DFT results

According to PBEsol, Hf₂N (P4₂/mnm) ((001) plane strained biaxially by +1.2%) has a calculated band gap E_g of 0.00 eV. According to HSE03, Au₂O₃ (Fdd2) has a calculated band gap E_g of 2.18 eV. At the revPBE level, rocksalt LaN (Fm-3m) (uniaxial [001] strain of +2.4%) shows a calculated band gap E_g of 0.00 eV. According to PBE, SrMg₂N₂ (P-3m1) (under biaxial strain of -3.6% in the (0001) plane, other dimensions fixed) has a calculated band gap E_g of 1.93 eV. According to revPBE, In₂Al₃BN₆ (P3m1) (constrained to the Ga₂Al₃BN₆ lattice) has a calculated band gap E_g of 0.34 eV. As measured, Si0.7Ge0.3 (alloy, amorphous) has an optical gap of 1.55 eV (film, hydrogenated (a-Si1-xGex:H), glow discharge). According to rVV10, Ge3Si7 (R3m) (at 1.5 GPa) has a calculated band gap E_g of 0.34 eV. According to LDA, Mn2CoNiP2 (Pmn21) (+4.5% biaxial strain in the (001) plane) has a calculated band gap E_g of 0.00 eV. According to PBEsol, ScAlO3 (P63/mmc) has a calculated band gap E_g of 3.99 eV.